Simulation summary

When a W atom (in F4W; bonded to 4 F, and to 2 O of the surface) of the adsorbed product of the step WF5* → WF4* + F* (earlier: WF6 dissociates at its bond to F) on clean monoclinic ZrO2(-111) surface (surface coverage 0.75 nm⁻²) is calculated with r²SCAN ΔSCF on r²SCAN+rVV10 geometries (remark: not checked against measurements; the product may have lower forms; less sure, as electrons probably drifted into a level that the hole pulls down; less sure for a transition metal in a compound), the W 4f7/2 XPS peak shift in binding energy, referenced to W with 6 bonded F neighbours in WF6 vapour is -4.30 eV and the screening contribution to the W 4f7/2 binding energy shift with respect to W bound to 6 F atoms in gaseous WF6 is -1.72 eV.
When a W atom (in F5W; bonded to 5 F, and to O of the surface) of the adsorbed product of the step WF6 → WF5* + F* on Ru(0001), with a quarter layer of O in hcp hollows (2×2) (coverage 0.99 per nm²) is calculated with RPBE ΔSCF on r²SCAN+rVV10 geometries (remark: not checked against measurements; the product may have lower forms; less sure for a transition metal in a compound), the work-function-corrected W 4f7/2 binding energy shift vs. W with 6 bonded F neighbours in WF6 vapour (Φ of the adsorbate-free surface added) is -5.83 eV.
We ran r²SCAN ΔSCF on r²SCAN+rVV10 geometries on a W atom (in F5W; bonded to 5 F, and to O of the surface) of the adsorbed product of the step O-H* + WF6 → O-WF5* + HF on hydroxylated (010) face of beta-Ga2O3 bearing 5.8 terminal and 5.8 bridging OH groups per square nanometer (surface coverage 0.73 nm⁻²) (remark: not checked against measurements; the product may have lower forms; less sure, as electrons probably drifted into a level that the hole pulls down; less sure for a transition metal in a compound) and found that its W 4f7/2 XPS peak shift in binding energy, referenced to W with 6 bonded F neighbours in WF6 vapour is -3.43 eV and its screening contribution to the W 4f7/2 binding energy shift with respect to W bound to 6 F atoms in gaseous WF6 is -1.77 eV.
When a W atom (in Cl3HOW; bonded to O and 3 Cl, and to 3 O of the surface) of the adsorbed product of the step O-WCl4* + H2O → O-WCl3(OH)* + HCl (earlier: WCl5 binds at O-H and loses Cl as HCl) on hydroxylated α-Al2O3(0001) surface with 15.3 bridging OH groups per nm² (surface coverage 0.73 nm⁻²) is calculated with HSE06 ΔSCF on r²SCAN+rVV10 geometries (remark: not checked against measurements; the product may have lower forms; about the mean of a spin-split line; less sure for a transition metal in a compound), the W 4f7/2 XPS peak shift in binding energy, referenced to W with 6 bonded F neighbours in WF6 vapour is -7.35 eV.
We ran r²SCAN ΔSCF on r²SCAN+rVV10 geometries on a W atom (in F5W; bonded to 5 F, and to 2 N of the surface) of reacted WF6 (split into F5H2NW (with NH2 from the slab, on N) and F (on Al)) on NH2/H-terminated AlN(10-10) (one NH2 on each top-layer Al, one H on each top-layer N) (surface coverage 1.08 nm⁻²) (remark: not checked against measurements; other products may be lower; less sure, as electrons probably drifted into a level that the hole pulls down; less sure for a transition metal in a compound) and found that its W 4f7/2 XPS peak shift in binding energy, referenced to W with 6 bonded F neighbours in WF6 vapour is -4.85 eV and its screening contribution to the W 4f7/2 binding energy shift with respect to W bound to 6 F atoms in gaseous WF6 is -2.03 eV.
We ran r²SCAN ΔSCF on r²SCAN+rVV10 geometries on a W atom (in F4H3N2W; bonded to 4 F and 2 N, and to O of the surface) of the adsorbed product of the step O-WF5* + N2H4 → O-WF4(NHNH2)* + HF (earlier: WF6 binds at O-H and loses F as HF) on silanol-terminated SiO2 (α-cristobalite, (101) face) with 4.9 single ≡Si–OH sites per nm² (surface coverage 0.61 nm⁻²) (remark: not checked against measurements; the product may have lower forms; less sure, as electrons probably drifted into a level that the hole pulls down; less sure for a transition metal in a compound) and found that its W 4f7/2 XPS peak shift in binding energy, referenced to W with 6 bonded F neighbours in WF6 vapour is -3.35 eV and its screening contribution to the W 4f7/2 binding energy shift with respect to W bound to 6 F atoms in gaseous WF6 is -1.48 eV.
We ran r²SCAN ΔSCF on r²SCAN+rVV10 geometries on a W atom (bonded to 6 F) of intact adsorbed WF6 on F-terminated m-HfO2(-111) (18.3 F nm⁻²) (surface coverage 0.76 nm⁻²) (remark: not checked against measurements; the surface is metastable, as it has a lower form; a bond of the surface opens; less sure, as electrons probably drifted into a level that the hole pulls down; less sure for a transition metal in a compound) and found that its W 4f7/2 XPS peak shift in binding energy, referenced to W with 6 bonded F neighbours in WF6 vapour is -0.11 eV and its screening contribution to the W 4f7/2 binding energy shift with respect to W bound to 6 F atoms in gaseous WF6 is -1.16 eV.